DFT results

SevenNet-l3i5 (machine-learned potential) run on Pd₅Pb₇ (I4mm, No. 107) finished: lowest zone-center optical phonon frequency (negative if imaginary) = 28.06 1/cm
DD-RSH-CAM run on chalcopyrite CuGaSe₂, uniaxial [100] strain of -0.8% finished: computed Eg = 1.8 eV [measured: unstrained CuGaSe2 (chalcopyrite, I-42d): band gap 1.67 eV]
PBEsol run on In3AlAs2Sb2 (Pmm2) finished: cell volume per atom = 30 Å³ per atom
PBEsol run on SnTiGe₂Te₂ (P4mm, No. 99) finished: density of states within about 0.2 eV of the Fermi energy = 0.430 states/eV per atom, modulus of rigidity (Hill average) = 30.34 GPa, Hill-averaged Young's modulus = 79.96 GPa, elastic stiffness coefficient c11 = 120.0 GPa, elastic stiffness coefficient c12 = 52.98 GPa, elastic stiffness coefficient c13 = 52.01 GPa
DD-r²SCANH run on Na₂YSbSe₄ (P2/m, No. 10) finished: computed Eg = 2.0 eV
PBEsol run on CaCd₃ZnTe₅ (R3m, No. 160) finished: conduction-band effective mass = 0.10 mₑ
PBEsol run on Co4Rh (I4/m) finished: cell volume per atom = 11 Å³ per atom
PET-OMat-S (machine-learned potential) run on TiNi₄Al₅ (P4/mmm, No. 123) finished: modulus of rigidity (Hill average) = 75.04 GPa, Hill-averaged Young's modulus = 191.9 GPa, elastic stiffness coefficient c11 = 201.8 GPa, elastic stiffness coefficient c12 = 106.3 GPa, elastic stiffness coefficient c13 = 122.8 GPa, elastic stiffness coefficient c33 = 193.7 GPa
PBEsol run on RbMg4P2As (P4/mmm), +3.6% uniaxial strain along [100] finished: cell volume per atom = 25 Å³ per atom
r2SCAN run on Zr2InAl (P4/mmm), -1% biaxial strain in the (100) plane finished: computed Eg = 0.0 eV
PBEsol+SOC run on FeGaPb (F4̄3m, No. 216) (remark: not the ground state) finished: total magnetic moment per atom = 0.7 μ_B/atom
PBEsol run on Sr3CaN2Br2 (Pm) finished: transverse sound velocity vt of the polycrystalline aggregate = 2.650 km/s, θD from elastic constants = 308.4 K
GFN1-xTB (tight binding) run on B₅N₃PAs (Imm2, No. 44) finished: conduction-band effective mass = 0.87 mₑ
PET-OMat-S (machine-learned potential) run on ScInSe₂ (P6₃/mmc, No. 194) finished: lowest zone-center optical phonon frequency (negative if imaginary) = 35.44 1/cm
EAM (force field) run on ZrNiCuAl (F-43m) (remark: without LO-TO splitting) finished: highest optical phonon frequency at Γ = 240 1/cm
r2SCAN run on LaPd₄Zn (Cmmm, No. 65), -3% biaxial strain parallel to (100) (remark: without LO-TO splitting) finished: highest optical phonon frequency at Γ = 264 1/cm
PBEsol run on V₄GeSn₃ (Amm2, No. 38) finished: cell volume per atom = 19 Å³ per atom
PBEsol run on KTlS (P21/m) finished: mh* (harmonic average over directions) = 0.875 mₑ, modulus of rigidity (Hill average) = 9.67 GPa, Hill-averaged Young's modulus = 24.78 GPa, ν_VRH = 0.282, longitudinal sound speed in the polycrystalline material = 2.526 km/s
r2SCAN run on D022 TiAl₃ finished: cell volume per atom = 16 Å³ per atom
r2SCAN run on Mn₂Ga₂Ge (P3̄m1, No. 164) finished: total magnetic moment per atom = 1.0 μ_B/atom
optB88-vdW run on PbHg₂ZnTe₂S₂ (Pmm2, No. 25) finished: formation energy from the elements = -0.3 eV per atom
AM05 run on MnRuAuAl (F4̄3m, No. 216) (remark: doubtful: the cell is unstable against strain in DFT) finished: elastic stiffness coefficient c11 = 161.5 GPa, elastic stiffness coefficient c12 = 201.1 GPa, elastic stiffness coefficient c44 = 108.9 GPa
LDA run on TaV₂W₃ (Amm2, No. 38), at the lattice parameters of TaNb₂W₃ finished: density of states within about 0.2 eV of the Fermi energy = 0.965 states/eV per atom
GFN1-xTB (tight binding) run on B₂NP (Pmc2₁, No. 26), +1.2% biaxial strain parallel to (001) finished: strain-induced change in total energy = 4.646 meV atom⁻¹, mean in-plane stress (negative in compression) = 6.879 GPa